{"formula": "PtPdGeSi (010) surface", "sg": "Pmc21", "case": "6.1 Å film", "xc": "PBEsol", "surface energy [J/m²]": 1.76}
{"formula": "Ba2TiSnO6", "sg": "Amm2", "case": "Sn(Ti) (q = 0) center, 40-atom cell", "xc": "WC", "theoretical widest gap near the Fermi level [eV]": 2.119, "theoretical gap between filled and empty levels [eV]": 2.119}
{"formula": "tungsten mononitride", "sg": "P63mc", "case": "V(N) (q = 0) center, 36-atom cell", "xc": "PBE", "mean outward shift of the defect site's first shell of neighbours [Å]": -0.107, "largest shift of a host atom [Å]": 0.173}
{"formula": "stibnite Sb2S3", "sg": "Pnma", "case": "sheet, 1 layer", "xc": "r2SCAN+rVV10", "ionization energy [eV]": 5.63}